Computed values

one cadmium atom on an unsupported, defect-free monolayer of 1T-SnS2 by r2SCAN+rVV10 (remark: this method missed its lab check) => binding energy at the most stable site, relative to the free atom (positive = bound) 1.35 eV, penetration transition-state energy vs. free atom 2.03 eV, energy at the most stable site relative to bulk Cd -0.02 eV, ΔETS for passing through the sheet (ref. bulk Cd) 3.36 eV
pristine Cu(111), C atom (bonded to H, C and N; one of 2 alike) of intact adsorbed 1,3-dimethylimidazol-2-ylidene, coverage 1.14 per nm² by PBEsol ΔSCF on r2SCAN+rVV10 geometries (remark: not checked against measurements; the hole is probably overscreened in this small cell; a charge-transfer final state, so the main line may lie higher) => core-level C 1s binding-energy shift (relative to C bonded to H, C and N in gaseous IMe, after adding the adsorbate-free surface's work function) 0.10 eV
amorphous In-Ga oxide (In:Ga = 1:1), Ga atom (bonded to 4 O; 3.05 Å from the defect) at an O vacancy (charge 0; the missing O was bonded to 1 In and 3 Ga; nearest metals In at 1.5 Å, Ga at 1.6 Å, Ga at 2.7 Å, Ga at 2.7 Å and Ga at 3.1 Å) by r2SCAN (remark: not checked against measurements; a learned potential made the glass; includes a lasting rearrangement of the glass; with the core hole its sign may differ) => Ga 1s BE shift (initial state only) vs. mean Ga BE of the defect-free film 0.14 eV, initial-state Ga 1s core-level binding energy shift relative to the same atom in the defect-free structure -0.03 eV
amorphous Al2O3 film surface with an areal OH density of 7.2/nm², MoCl5 adsorbed on a full inhibitor layer of butyl(dimethylamino)dimethylsilane (bound by SiMe2(nBu)(NMe2) + H* → SiC6H15* + C2H7N; 2.7 per nm²), 1.11 nm² cell by transition-state theory on HSE06-D3(BJ)//r2SCAN+rVV10 (remark: not checked against measurements; one patch of a glass that a learned potential made; the slab has a lower form; with estimated vibrations) => activation energy of non-dissociative desorption at 400 °C (Arrhenius) 0.57 eV, lg(k_des/s⁻¹), molecular desorption, T = 250 °C 11.0, lg(k_des/s⁻¹), molecular desorption, T = 400 °C 12.3, lg(k_des/s⁻¹), molecular desorption, T = 550 °C 13.0
low-density non-crystalline InGaZnO4 (mass density 5.24 g/cm³), O atom (bonded to 2 In and 1 Ga; 3.29 Å from the defect) at an O vacancy (charge 0; the missing O was bonded to 2 Ga and 1 Zn; nearest metals Zn at 1.4 Å, Ga at 1.7 Å, Ga at 2.8 Å, Ga at 3.6 Å and In at 3.7 Å) by HSE06 on r2SCAN geometries (remark: such values missed their lab check; a learned potential made the glass) => C_Q (e²qQ/h) of ¹⁷O 5.06 MHz
gaseous Ni(dmamp), name: (1-dimethylamino-2-methyl-2-propoxo)nickel by ωB97M-V//ωB97X-D3(BJ) => energy change of the cation on relaxation from the neutral geometry -0.24 eV
the aqueous cleavage of the Si-O bond of Si(OH)3-OSi(OH)3 (a cluster model of SiO2) by HF with acetic acid, 3 further explicit waters, etchant at 1 mol/L, its parts already together, associative path by ωB97M-V/SMD//B3LYP-D4 (remark: this method missed its lab check; the change with temperature is unreliable) => Δ‡G at 80 °C (greatest increase from the reactants or any preceding local minimum) 62.2 kJ mol⁻¹, log10 of the per-bond transition state theory rate in s⁻¹ at 80 °C with 1 M preformed etchant complex 3.7
ZB GaN containing 29.2% scandium (cation basis), stress-free, one quasi-random Ga34Sc14N48 cell by r2SCAN => a lattice parameter 4.608 angstrom
orthorhombic nickel monosilicide (NiSi) in No. 62, (1 0 2) facet, outer planes as cut: Ni/Si/Ni/Si2 at depths of 0.0/0.5/0.6/0.9 Å, axes: 5.2 × 3.4 × 5.6 Å by rev-vdW-DF2 (remark: not checked against measurements) => E_surf 2.10 J/m²
gas-phase dissociative ionization e⁻ + c-C3F6O → C3F5O (SMILES FC(F)(F)[C]1OC1(F)F) + F⁺ + 2 e⁻, parent molecule: hexafluoropropylene oxide by CCSD(T)//ωB97X-D3(BJ) => thermodynamic threshold energy at 0 K 22.37 eV
gas-phase dissociation Si(OMe)3(OtBu)⁺ → Si(OMe)3⁺ + OtBu by ωB97M-V//ωB97X-D3(BJ) (remark: not checked against measurements) => E_diss at 0 K 2.26 eV
otherwise H-passivated 4H-SiC(000-1) surface with bilayer-high steps, reaction SiH2Cl* + H* → SiH2* + HCl(g) (elimination from an adsorbed fragment; the group's Cl leaves with the other site's H, and its Si atom bonds to that site) at an atom of a step's edge and the lower terrace's nearest (Si-SiH2Cl and C-H), 2.62 nm² cell by HSE06-D3(BJ)//r2SCAN+rVV10 (remark: not checked against measurements) => Ea 2.93 eV, reverse barrier height with respect to the products in their adsorbed state 1.54 eV
a-InGaZnO (In:Ga:Zn = 3:1:2), In atom (bonded to 5 O; to 4 O without the defect; 3.39 Å from the defect) at an O vacancy (charge +2; the missing O was bonded to 1 In, 1 Ga and 2 Zn; nearest metals Zn at 2.6 Å, Zn at 2.9 Å, Ga at 3.1 Å, In at 3.1 Å and In at 3.4 Å) by r2SCAN (remark: such values missed their lab check, which had only other elements; a learned potential made the glass; includes a lasting rearrangement of the glass) => quadrupole coupling constant C_Q of ¹¹⁵In 279 MHz, EFG asymmetry parameter η 0.56
gas-phase reaction Be(OEt)2 → Be(OH)(OEt) + C2H4 by PBE0-D3(BJ) (remark: not checked against measurements) => enthalpy of activation, ΔH‡, at T = 298 K for one step 266.0 kJ mol⁻¹, single-step entropy of activation, ΔS‡, at 298 K and 1 bar 3 J/(mol K)
the gas-phase reaction SiH2I2 + HF → SiHFI2 + H2 by CCSD(T)//PBE0-D3(BJ) => ΔrH(298 K) -117.8 kJ mol⁻¹
fluorinated anatase TiO2(101), with 5.2 terminal F and 5.2 bridging F per nm², etch step *TiF2 + HCl(g) → *TiF2-Cl + H (on 1 F) (HCl splitting its H-Cl bond), 1.16 nm² cell by HSE06-D3(BJ)//r2SCAN+rVV10 (remark: not checked against measurements; other bonds change too; the product isn't quite the equation's) => relative energy of the product (separated reactants = 0) -0.03 eV
reaction Si3H8* + Br* → SiH3SiH2SiH2* + HBr* on Si-terminated ZrSi2(021) (axes c < a < b) by harmonic transition-state theory on RPBE//rev-vdW-DF2 (remark: a pose with a barely broken bond is lower) => log10 k_fwd (s⁻¹ per site, unit coverages) at 200 °C -4.5, log10 k_fwd (s⁻¹ per site, unit coverages) at 300 °C -1.5, log10 k_fwd (s⁻¹ per site, unit coverages) at 400 °C 0.7
substitutional Si on an In site with added H near the amorphous HfO2/amorphous In3GaZn2O8 interface, 3.3 Å into the amorphous In3GaZn2O8 from interface 1 by r2SCAN (remark: one site in one model; shallow levels aren't counted) => stable charge state across the a-In3GaZn2O8 band gap 2 e
aqueous conversion of [Sr(SO4)(H2O)7] (dodecahedral, singlet, ligand bound by 1 sulfuryl O) to [Sr(SO4)(H2O)5] (pentagonal bipyramidal, singlet, ligand bound by 2 sulfuryl O), balanced by liquid water; ligand, in any protonation state: sulfate by r2SCAN-D4/SMD//B3LYP-D4 with no outer waters (remark: not checked against measurements) => standard Gibbs energy change at 25 °C 6.0 kJ mol⁻¹
an isolated pair of neutral B and Hg atoms, lowest electronic state found, spin-unrestricted by scalar-relativistic r2SCAN => ⟨S²⟩(R = 0.2 Å) 0.76, ⟨S²⟩(R = 0.25 Å) 0.76, ⟨S²⟩(R = 0.3 Å) 0.76, ⟨S²⟩(R = 0.35 Å) 0.76, ⟨S²⟩(R = 0.4 Å) 0.76, ⟨S²⟩(R = 0.45 Å) 0.76
gaseous RhI3 by PBE0-D3(BJ) => dipole moment 1.09 D, highest occupied molecular orbital eigenvalue, ε_HOMO -7.19 eV, theoretical HOMO–LUMO gap 2.91 eV, zero-point vibrational energy 5.4 kJ mol⁻¹, S°_298 381 J/(mol K), harmonic vibrational frequency of the most intense IR band 256 cm^-1
TiN(111) with a mixed O/OH termination (O:OH = 2:1) filling all sites of the next N layer, surface Ti atom (bonded to 2 O and 3 N, and to O of the adsorbate; 1.1 Å below the adsorbate-free surface's top heavy atom; one of 3 alike) beside reacted butanal (turned into C4H9O2 (with OH from the slab, on Ti)), coverage 1.08 per nm² by r2SCAN+rVV10 (remark: an idealized termination; other products may be lower) => smallest bond length d(Ti–O) 1.97 angstrom, length of the longest titanium–oxygen bond 2.01 angstrom, smallest bond length d(Ti–N) 2.06 angstrom, length of the longest titanium–nitrogen bond 2.12 angstrom, surface–adsorbate Ti–O bond length 2.14 angstrom
cubic PtAl in No. 198, Pt interstitial by r2SCAN (remark: not checked against measurements) => migration volume -0.9 Å³, Vineyard prefactor 8.7 THz, modulus of the transition state's imaginary vibrational frequency 1.3 THz
rhombohedral aluminium fluoride, W dopant on an Al site by DD-RSH-CAM => d_min(W–F), q = +3 1.79 angstrom, tungsten displacement from the lattice site in the +3 charge state 0.00 angstrom, d_min(W–F), q = +2 1.82 angstrom, tungsten displacement from the lattice site in the +2 charge state 0.01 angstrom, d_min(W–F), q = +1 1.92 angstrom, tungsten displacement from the lattice site in the +1 charge state 0.01 angstrom
W segregant at the N-terminated Rh(111)/TiN(111) coincidence interface, one solute atom per 1.00 nm², matched at 16:13 surface cells, rotated by 13.9°, TiN strained by -0.4% and -0.4% by RPBE (remark: the same calculation in r2SCAN missed its lab check; an idealized interface, with no sites tried inside the TiN) => Δ(2γ_int) per solute atom in the Rice-Wang model, solute on the Rh fracture surface (negative = embrittling) 0.00 eV
ZrSi2-type LuGe2 by PBEsol + Boltzmann transport (remark: the same calculation in r2SCAN missed its lab check) => phonon-limited electrical resistivity along a at 373 K 24.7 uOhm cm, electron-phonon resistivity at 373 K along [010] 36.0 uOhm cm, c-axis phonon-limited resistivity at 373 K 17.0 uOhm cm, orientationally averaged phonon-limited resistivity at 373 K 23.6 uOhm cm
one hafnium atom replacing titanium at a lattice site 4.2 Å below the terminating aluminum layer of the gamma-phase TiAl (110) surface, indices of the four-atom cell by rev-vdW-DF2 (remark: this method missed its lab check on pure metals) => formation energy of substitutional Hf on the Ti site (referenced to the elemental solids) 0.23 eV
indium gallium oxide (amorphous, 1 In per 5 Ga), Ga atom (neighbours O at 1.90, 1.92, 1.93 and 2.06 Å; nearest metal Ga at 2.79 Å; 1.58 Å from the defect) at an O vacancy (charge +1; the missing O was bonded to 1 In and 2 Ga; nearest metals Ga at 1.6 Å, Ga at 1.7 Å, In at 2.6 Å, Ga at 3.3 Å and In at 3.7 Å) by LAK on r2SCAN geometries (remark: a learned potential made the glass; this form is never the stable one in HSE06) => integrated s spin density within the atom's PAW sphere 0.036 electrons, p-projected spin density integrated over the atomic PAW sphere 0.034 electrons, spin-up minus spin-down d occupation in the atom's PAW sphere 0.008 electrons
clean RuAl(110) surface, F atom (bonded to Ta; F-Ta 1.88 Å) of intact adsorbed TaF5, coverage 1.00 per nm² by r2SCAN+rVV10 => perpendicular height above the outermost heavy atom of the adsorbate-free substrate 4.1 angstrom
bare Mo(110) surface, HfCl4 adsorbed on a full inhibitor layer of trimethoxy(propyl)silane (bound by Si(nPr)(OMe)3 → SiC5H13O2* + CH2O* + ½ H2; 2.0 per nm²), less one molecule per cell,, 1.54 nm² cell, gas at 10 Pa by transition-state theory on rev-vdW-DF2//r2SCAN+rVV10 (remark: not checked against measurements; it binds more strongly between the inhibitors; with estimated vibrations) => lg θeq for molecular adsorption at 250 °C, with no reactions considered 0.0
the gas-phase reaction Ba(NEt2)2 → BaH(NEt2) + EtN=CHMe by CCSD(T)//PBE0-D3(BJ) (remark: not checked against measurements; the saddle lies below the separated products) => enthalpy of activation, ΔH‡, at T = 298 K for one step 86.8 kJ mol⁻¹
single In atom adsorbed on suspended single-layer black phosphorus by r2SCAN+rVV10 => equilibrium charge state at midgap 1 e